Relaxed structures from a DFT study of the reaction O-H* + SiBr4 → O-SiBr3* + HBr (first ligand exchange) on hydroxylated α-Al2O3(0001), with 15.3 bridging OH per nm²

They can include metastable forms, forms that only their symmetry keeps from distorting, and reference structures, such as a clean host or a free molecule. Many lattices were held, and may come from another functional. Learned potentials proposed many of the starting structures, and made any amorphous part.

A slab (49 Al, 3 Br, 20 H, 84 O and 1 Si atoms), relaxed in r2SCAN+rVV10 with the first 35 atoms held:
157
Lattice="12.5758 0 0 -6.2879 10.891 0 0 0 25" pbc="T T F"
Al 0.001 0 6
Al 8.085 1.556 6
Al 3.594 3.112 6
Al -0.897 4.668 6
Al 7.187 6.224 6
Al 2.696 7.78 6
Al -1.796 9.335 6
O 11.002 0.59 6.137
O 1.299 1.069 6.137
O 3.871 1.453 6.137
O 6.511 2.146 6.137
O 9.383 2.625 6.137
O -0.621 3.009 6.137
O 2.019 3.702 6.137
O 4.892 4.181 6.137
O 7.464 4.565 6.137
O -2.472 5.258 6.137
O 0.401 5.737 6.137
O 2.972 6.121 6.137
O 5.612 6.814 6.137
O -4.091 7.293 6.137
O -1.519 7.677 6.137
O 1.121 8.369 6.137
O 3.994 8.848 6.137
O 6.565 9.233 6.137
O -3.37 9.925 6.137
O -0.498 10.404 6.137
O 2.074 10.789 6.137
Al 5.391 1.038 7.002
Al 0.899 2.594 7.002
Al 8.984 4.149 7.002
Al 4.492 5.705 7.002
Al 0.001 7.261 7.002
Al -4.491 8.817 7.002
Al 3.594 10.373 7.002
Al 2.695 0.519 7.282
Al 10.78 2.072 7.278
Al 6.29 3.63 7.279
Al 1.799 5.186 7.278
Al -2.696 6.743 7.274
Al 5.39 8.299 7.281
Al 0.9 9.856 7.276
O 4.277 0.071 8.279
O 6.788 0.558 8.274
O 9.601 0.93 8.275
O -0.213 1.623 8.278
O 2.296 2.125 8.295
O 5.111 2.493 8.285
O 7.872 3.175 8.276
O 10.38 3.669 8.27
O 0.623 4.044 8.287
O 3.378 4.726 8.29
O 5.884 5.219 8.281
O 8.698 5.597 8.27
O -1.119 6.292 8.267
O 1.399 6.781 8.274
O 4.204 7.148 8.279
O 6.971 7.845 8.274
O -3.092 8.34 8.271
O -0.284 8.713 8.274
O 2.479 9.402 8.272
O 4.992 9.893 8.274
O -4.773 10.269 8.275
Al 8.09 1.549 9.15
Al -0.907 4.667 9.134
Al 7.187 6.221 9.143
Al 2.694 7.784 9.149
Al -1.799 9.339 9.146
Al 3.605 3.108 9.168
Al -6.286 10.89 9.156
Al 5.395 1.038 9.612
Al 0.898 2.592 9.617
Al 8.976 4.142 9.603
Al 4.493 5.702 9.613
Al -0.008 7.279 9.589
Al -4.494 8.818 9.604
Al 3.597 10.367 9.608
O 0.175 5.639 10.422
O 8.31 7.183 10.445
O 3.808 8.728 10.446
O 8.365 0.115 10.456
O 11.191 0.473 10.462
O 1.113 0.963 10.463
O 3.866 1.682 10.458
O 6.708 2.034 10.455
O 9.202 2.515 10.46
O -0.626 3.233 10.453
O 2.218 3.617 10.533
O 4.683 4.085 10.518
O 7.464 4.786 10.45
O -2.297 5.14 10.454
O 2.963 6.302 10.472
O 5.806 6.701 10.451
O -1.518 7.902 10.452
O 1.316 8.244 10.45
O 6.567 9.457 10.454
O -3.18 9.81 10.455
O -0.675 10.294 10.461
Al 1.703 5.213 11.303
Al 2.698 0.506 11.38
Al 10.783 2.061 11.384
Al 6.306 3.634 11.392
Al -2.69 6.742 11.375
Al 5.402 8.296 11.396
Al 0.92 9.834 11.38
Al 12.554 0.004 11.733
Al 8.068 1.569 11.717
Al -0.951 4.675 11.702
Al 7.192 6.251 11.701
Al 2.725 7.776 11.724
Al -1.806 9.35 11.711
Al 3.595 3.114 11.767
O 5.162 2.622 12.527
O 0.618 4.232 12.524
O 1.589 6.619 12.532
O 6.953 0.425 12.608
H 4.829 0.588 12.632
O 9.608 1.096 12.56
O -0.42 1.537 12.62
O 2.443 1.969 12.585
H 0.342 2.142 12.64
O 7.666 3.094 12.62
O -2.044 3.545 12.609
O 6.042 5.135 12.562
O 8.722 5.76 12.55
O -1.315 6.206 12.604
H -0.581 6.845 12.603
O 4.255 7.367 12.581
O 6.797 7.768 12.595
O -2.934 8.218 12.592
H 7.544 8.391 12.622
O -0.265 8.858 12.561
O 2.28 9.292 12.61
O 5.121 9.771 12.578
O -4.76 10.421 12.553
O -2.212 10.863 12.616
H 8.42 3.709 12.661
H 4.527 6.441 12.662
H 3.047 9.891 12.659
O 3.266 4.481 13.045
H 7.366 0.139 13.428
H 2.766 1.681 13.445
H 5.43 2.629 13.446
H -1.643 3.261 13.435
H 0.693 4.531 13.435
H -2.56 7.94 13.432
H 5.361 9.403 13.433
H 9.779 1.34 13.471
H 6.331 4.913 13.451
H 8.873 6.016 13.461
H 1.628 6.511 13.484
H -0.109 9.142 13.463
H -4.587 10.623 13.473
Si 3.37 4.519 14.618
Br 4.907 5.835 15.505
Br 3.748 2.531 15.583
Br 1.463 5.227 15.586
